Simulation summary

1. non-crystalline Al$_2$O$_3$ with 7.2 surface OH groups per square nanometer, reaction GeH4 → GeH3* + H* (with the H going to the surface's O), 1.11 nm² supercell: ωB97M-V//r2SCAN+rVV10 (remark: r2SCAN+rVV10 missed its lab check on barriers; one patch of a glass that a learned potential made; the slab has a lower form) energy of the transition state with respect to the separated reactants 1.33 eV
2. hydrogenated amorphous silicon carbon nitride (SiCN:H) with 39 at.% H (model composition Si$_{36}$N$_{22}$C$_{28}$H$_{54}$), reaction Si-CH3 + NH3 → Si-NH2 + CH4 of one molecule with one Si-CH3 bond, after reaction at one Si–C bond (1.86 Å) chosen for its low-lying transition state, where the attacked Si had 2 N and 2 C neighbors and the leaving C had 3 H and 1 Si, at 110°, 111° and 112° to the bond: r2SCAN+rVV10 (remark: the glass is a bond-switching model) net charge on the attacked Si by Bader partitioning 3.05 e, QTAIM charge of the molecule's N atom -1.62 e
3. gaseous VCp, name: (cyclopentadienyl)vanadium: PBE0-D3(BJ)//ωB97X-D3(BJ) (remark: not checked against measurements) electron affinity (vertical) 0.12 eV
4. amorphous In-Ga-Zn oxide (In:Ga:Zn = 2:2:1), In atom (bonded to 5 O; 3.27 Å from the defect) at interstitial H (charge +1; as a hydroxyl; nearest metals In at 2.4 Å, In at 2.6 Å, Ga at 2.7 Å, In at 3.1 Å and In at 3.3 Å): HSE06 on r2SCAN geometries (remark: such values missed their lab check, which had only other elements; a learned potential made the glass; includes a lasting rearrangement of the glass; the sign means little, as η is near 1) ¹¹⁵In quadrupole coupling C_Q (eQV_zz/h) 194 MHz
5. gaseous GeMeBr2, name: dibromo(methyl)germanium: r2SCAN-D4//ωB97X-D3(BJ) (remark: not checked against measurements) vertical ionization energy 8.47 eV, adiabatic ionization energy 7.55 eV, electron affinity (vertical) 2.00 eV, adiabatic electron affinity (AEA) 2.85 eV, E(neutral) − E(anion) at the anion's equilibrium geometry 3.35 eV
6. TaCl$_5$ on an amorphous InGaZnO$_4$ film surface with [OH] = 6.9 nm⁻², coverage 0.86 per nm², reacted: split into TaCl4 (on In and O) and Cl (on Ga), 1 Ta-Cl bond opened: ωB97M-V//r2SCAN+rVV10 (remark: not checked against measurements; one small patch, and a learned potential made the glass; the surface is metastable, as it has a lower form; other products may be lower) reactive adsorption energy relative to the gas-phase molecule (negative = exothermic) -3.47 eV
7. elementary step CH$_3$CHCHCH$_2$* + * → CH$_2$CHCHCH$_2$* + H* on Ru(0001): harmonic transition-state theory on rev-vdW-DF2 (remark: this method missed its lab check on barriers) log10(k$_f$/s⁻¹) at 200 °C 11.3, log10(k$_f$/s⁻¹) at 300 °C 11.5, log10(k$_f$/s⁻¹) at 400 °C 11.7, base-10 logarithm of the per-site reverse rate constant in s⁻¹ at 300 °C and unit coverages 6.9
8. tungsten in Im$\bar{3}$m, phosphorus replacing tungsten at the pure edge (1/2)⟨111⟩ dislocation, dislocation with b = 1/2⟨111⟩ lying along ⟨112⟩ in the (110) slip plane, defect–image distance 7.7 Å along the line: DFT-PBEsol (remark: the same calculation in r2SCAN missed its lab check) segregation energy to the dislocation, sign chosen so that positive means attraction 1.96 eV